Simulation summary

We ran r²SCAN-D4/SMD//B3LYP-D4 on Hf–O bond cleavage of the Hf(OH)₃–OTi(OH)₃ cluster (a doped/mixed HfO₂ model) by H₂O₂ in water, O–O bond retained (3 extra explicit H2O, [etchant] = 1 M, incoming ligand coordinates to the metal first) (remark: this method missed its lab check; includes the metal's uptake of water; the metal may hold too few waters; forms with a further bridge, which can be much lower, were left out) and found that its ΔG of INT3 vs. separated reactants (bond intact, new ligand other than H2O on the metal, 25 °C) is -50.6 kJ/mol, its Gibbs free energy of the fourth transition state (Hf-O bond cleavage) relative to the separated reactants at 25 °C is -20.8 kJ/mol and its Gibbs free energy of the product complex relative to the separated reactants at 25 °C is -45.8 kJ/mol.
We ran LC-ωPBE-D3(BJ)/SMD//B3LYP-D4 on the aqueous reaction SiF₃-NHSi(NH₂)₃ + HF₂⁻ (Si–N scission, SiN_x cluster model) (3 additional explicit H₂O, etchant at 1 mol L⁻¹, associative reaction path) (remark: this method missed its lab check) and found that its Gibbs free energy change for forming the third intermediate (adduct) from the isolated reactants at 25 °C is -84.8 kJ/mol, its Gibbs free energy of the fourth transition state (Si-N bond cleavage) relative to the separated reactants at 25 °C is -38.2 kJ/mol and its Gibbs free energy of the product complex relative to the separated reactants at 25 °C is -76.1 kJ/mol.
We ran ωB97M-V/C-PCM//B3LYP-D4 on the aqueous cleavage of the Si-O bond of SiF-O at a corner of the prism Si6O9, on the edge between its two triangles, whose other corners bear H (a cluster model of SiO2) by water (model with 3 extra explicit waters, reacting associatively in pure water) (remark: this method missed its lab check) and found that its Gibbs free energy change for forming the third intermediate (adduct) from the isolated reactants at 25 °C is 61.4 kJ/mol, its Gibbs free energy of the fourth transition state (Si-O bond cleavage) relative to the separated reactants at 25 °C is 63.8 kJ/mol and its Gibbs free energy of the product complex relative to the separated reactants at 25 °C is 15.3 kJ/mol.
When the cleavage of the Ti–O bond by H₃PO₄ in water for the Ti(OH)F₂-OTi(OH)₃ cluster model of TiO₂ (3 extra explicit H2O, [etchant] = 1 M, incoming ligand coordinates to the metal first) is calculated with LC-ωPBE-D3(BJ)/SMD//B3LYP-D4 (remark: this method missed its lab check; includes the metal's uptake of water; the metal may hold too few waters; forms with a further bridge, which can be much lower, were left out), the ΔG of INT3 vs. separated reactants (bond intact, new ligand other than H2O on the metal, 25 °C) is -43.6 kJ/mol, the Gibbs free energy of the fourth transition state (Ti-O bond cleavage) relative to the separated reactants at 25 °C is -0.9 kJ/mol and the Gibbs free energy of the product complex relative to the separated reactants at 25 °C is -25.5 kJ/mol.
When the aqueous reaction Si(NH₂)F₂-NHSiH₃ + H₂PO₄⁻ (Si–N scission, SiN_x cluster model) (3 additional explicit H₂O, etchant at 1 mol L⁻¹, associative reaction path) is calculated with LC-ωPBE-D3(BJ)/SMD//B3LYP-D4 (remark: this method missed its lab check), the Gibbs free energy change for forming the third intermediate (adduct) from the isolated reactants at 25 °C is -28.2 kJ/mol, the Gibbs energy ΔG of the 2-fold H-transfer transition state TS4 referenced to the separate reactants at 25 °C is -28.2 kJ/mol, the ΔG of adduct intermediate IM4 with respect to the separate reactants at 25 °C is -66.9 kJ/mol, the Gibbs free energy of the fifth transition state (Si–N bond cleavage) relative to the separated reactants at 25 °C is -29.3 kJ/mol and the Gibbs free energy of the product complex relative to the separated reactants at 25 °C is -60.8 kJ/mol.
When the aqueous cleavage of the Si-N bond of Si(NH2)2(OH)-N(SiH3)2 (a cluster model of silicon nitride) by H2PO4⁻ (3 further explicit waters, etchant at 1 mol/L, associative path) is calculated with ωB97M-V/C-PCM//B3LYP-D4 (remark: this method missed its lab check), the Gibbs free energy change for forming the third intermediate (adduct) from the isolated reactants at 25 °C is 25.6 kJ/mol, the Gibbs free energy of the fourth transition state (Si-N bond cleavage) relative to the separated reactants at 25 °C is 30.5 kJ/mol and the Gibbs free energy of the product complex relative to the separated reactants at 25 °C is -0.2 kJ/mol.
We ran LC-ωPBE-D3(BJ)/SMD//B3LYP-D4 on the aqueous cleavage of the Si-O bond of Si(OH)3-OGa(OH)2(H2O) (a cluster model of a silicate of Ga) by HF with H3O⁺ (3 further explicit waters, etchant at 1 mol/L, its parts already together, associative path) (remark: this method missed its lab check; includes the metal's uptake of water; the metal may hold too few waters; forms with a further bridge, which can be much lower, were left out) and found that its Gibbs free energy change for forming the third intermediate (adduct) from the isolated reactants at 25 °C is -8.1 kJ/mol, its free energy of the H-transfer transition state TS4 relative to the isolated reactants at 25 °C is -3.8 kJ/mol, its ΔG of adduct intermediate IM4 with respect to the separate reactants at 25 °C is -31.9 kJ/mol, its Gibbs free energy of the fifth transition state (Si–O bond cleavage) relative to the separated reactants at 25 °C is 2.1 kJ/mol and its Gibbs free energy of the product complex relative to the separated reactants at 25 °C is -28.1 kJ/mol.
When the cleavage of the Si–O bond by H₃PO₄ in water for the SiF₃-OSi(OH)₃ cluster model of SiO₂ (4 additional explicit H₂O, etchant at 1 mol L⁻¹, associative reaction path) is calculated with r²SCAN-D4/SMD//B3LYP-D4 (remark: this method missed its lab check), the Gibbs free energy change for forming the third intermediate (adduct) from the isolated reactants at 25 °C is 13.3 kJ/mol, the ΔG of adduct intermediate IM4 with respect to the separate reactants at 25 °C is 30.0 kJ/mol and the Gibbs free energy of the product complex relative to the separated reactants at 25 °C is 11.8 kJ/mol.
When H₃PO₄-mediated Si–O bond scission in aqueous SiF₃-OSn(OH)₃ (a molecular model of tin silicate) (3 additional explicit H₂O, etchant at 1 mol L⁻¹, associative reaction path) is calculated with LC-ωPBE-D3(BJ)/SMD//B3LYP-D4 (remark: this method missed its lab check; includes the metal's uptake of water; the metal may hold too few waters; forms with a further bridge, which can be much lower, were left out), the Gibbs free energy change for forming the third intermediate (adduct) from the isolated reactants at 25 °C is -45.5 kJ/mol, the ΔG of adduct intermediate IM4 with respect to the separate reactants at 25 °C is -41.2 kJ/mol, the Gibbs free energy of the fifth transition state (Si–O bond cleavage) relative to the separated reactants at 25 °C is -15.5 kJ/mol and the Gibbs free energy of the product complex relative to the separated reactants at 25 °C is -38.2 kJ/mol.
When the aqueous cleavage of the Si-N bond of Si(OPO(OH)2)(OH)2-NHSiH3 (a cluster model of nitride in phosphoric acid) by HF with H3PO4 (microsolvated by 3 additional H2O, c(preassociated etchant) = 1 mol/L, associative path) is calculated with r²SCAN-D4/SMD//B3LYP-D4 (remark: this method missed its lab check), the Gibbs free energy change for forming the third intermediate (adduct) from the isolated reactants at 25 °C is -56.6 kJ/mol, the Gibbs free energy of the fourth transition state (Si-N bond cleavage) relative to the separated reactants at 25 °C is -31.6 kJ/mol and the Gibbs free energy of the product complex relative to the separated reactants at 25 °C is -102.1 kJ/mol.
We ran LC-ωPBE-D3(BJ)/SMD//B3LYP-D4 on the SiF₃-NHSi(NH₂)₃ + HF reaction in water (Si–N bond breaking, silicon nitride cluster model) (3 additional explicit H₂O, etchant at 1 mol L⁻¹, associative reaction path) (remark: this method missed its lab check) and found that its Gibbs free energy change for forming the third intermediate (adduct) from the isolated reactants at 25 °C is -69.9 kJ/mol, its Gibbs free energy of the fourth transition state (Si-N bond cleavage) relative to the separated reactants at 25 °C is -55.9 kJ/mol and its Gibbs free energy of the product complex relative to the separated reactants at 25 °C is -66.9 kJ/mol.
When the aqueous cleavage of the Si-P bond of SiF3-PH2 (a cluster model of phosphorus-doped silicon) by HF (3 additional explicit H₂O, etchant at 1 mol L⁻¹, associative reaction path) is calculated with DLPNO-CCSD(T)/CBS//B3LYP-D4 plus ωB97M-V/SMD solvation (remark: this method missed its lab check), the Gibbs free energy change for forming the third intermediate (adduct) from the isolated reactants at 25 °C is -60.5 kJ/mol, the G_rel of TS4 (Si-P scission, H transfer, T = 25 °C, isolated reactants as zero) is -38.8 kJ/mol and the Gibbs free energy of the product complex relative to the separated reactants at 25 °C is -83.5 kJ/mol.